Simulation summary

a-SiO2 with a surface OH coverage of 4.1 per nm², tricarbonyl(1,3-cyclohexadiene)ruthenium adsorbed on a full inhibitor layer of bis(dimethylamino)dimethylsilane (bound by SiMe2(NMe2)2 + H* → SiC4H12N* + C2H7N; 2.1 per nm²), 1.45 nm² cell, gas at 10 Pa by transition-state theory on optB88-vdW//r2SCAN+rVV10 (remark: not checked against measurements; one patch of a glass that a learned potential made; the slab has a lower form; with estimated vibrations) => lg θ_eq for molecular adsorption at 250 °C, with no reactions considered -5.5